Computed values

MnFeH4 [P1]; DFT (r2SCAN); modulus of rigidity (G) 48 GPa; E-modulus 118 GPa
K4Ti7O14 [#4]; DFT (r2SCAN); modulus of rigidity (G) 44 GPa; E-modulus 113 GPa